DFT results

* La3Pd4Ge4 [Immm]: PBEsol enthalpy of formation -0.9 eV/atom
* Rb2NaInF6 [Fm-3m]: PBE0 enthalpy of formation -2.9 eV/atom
* B1 sodium iodide: r²SCAN+rVV10 enthalpy of formation -1.5 eV/atom; vs lab value: formation enthalpy -290 kJ/mol (cubic, 298 K)
* Ca2PF [Pmmn]: r2SCAN enthalpy of formation -2.4 eV/atom
* vanadium dioxyfluoride [Cc]: r²SCAN+U+rVV10 enthalpy of formation -2.5 eV/atom
* CsLuO2 [R-3m]: r²SCANh enthalpy of formation -2.9 eV/atom
* SrAu2ThO4 [C2/m]: HSE06 enthalpy of formation -2.2 eV/atom
* Tb2CuGe4O12 [P-1]: PBE enthalpy of formation -2.0 eV/atom
* Na2LiAuS2 [Ibam]: r2SCAN enthalpy of formation -1.1 eV/atom
* Ag5O(SO4)2 [Imm2]: r2SCAN enthalpy of formation -0.8 eV/atom
* SrPdTe [P6_3/mmc]: PBE enthalpy of formation -1.2 eV/atom
* Li3Ni4O7 [R3]: r²SCAN+U+rVV10 enthalpy of formation -1.4 eV/atom
* Ba5Ti3O11 [Amm2]: r2SCAN enthalpy of formation -3.3 eV/atom
* Na2TlBi5 [I4/mmm]: r2SCAN enthalpy of formation -0.1 eV/atom
* Pa2Mo2O11 [P-1]: r2SCAN enthalpy of formation -2.9 eV/atom
* KCuMgSe2 [I-4m2]: r2SCAN enthalpy of formation -1.1 eV/atom
* LiZnSbO4 [Imma]: r2SCAN enthalpy of formation -1.8 eV/atom
* BaSrTcO4 [P4/nmm]: r²SCAN+rVV10 enthalpy of formation -2.7 eV/atom
* YTaN2 [P6_3/mmc]: r2SCAN enthalpy of formation -1.6 eV/atom
* SiPH6Br [Cm]: r²SCAN+D4 enthalpy of formation -0.2 eV/atom
* Ag3ReO5 [R-3]: r2SCAN enthalpy of formation -0.8 eV/atom
* Tl4MoO5 [I-4]: r2SCAN enthalpy of formation -1.3 eV/atom
* HgPt2I6 [P-1], spin-unpolarized: r²SCAN+rVV10 enthalpy of formation -0.2 eV/atom
* NaGeBr3 [R-3]: vdW-DF-cx enthalpy of formation -1.0 eV/atom
* Sr2RuSi3 [Fmmm]: PBE enthalpy of formation -0.4 eV/atom
* potassium tetrafluoroiodate [I4/mcm]: PBE enthalpy of formation -1.9 eV/atom
* Fe3F8 [C2/m]: r²SCAN+U enthalpy of formation -2.5 eV/atom
* Gd3Mg2Au5 [R-3m]: PBE enthalpy of formation -0.8 eV/atom
* Na3LaBr6 [C2]: r²SCAN+rVV10 enthalpy of formation -1.9 eV/atom
* AgCrS2 [R-3m]: PBE enthalpy of formation -0.5 eV/atom
* Ra4BiAsO [P4/nmm]: r2SCAN enthalpy of formation -1.6 eV/atom
* MnFeGe [Pnma]: r2SCAN enthalpy of formation -0.2 eV/atom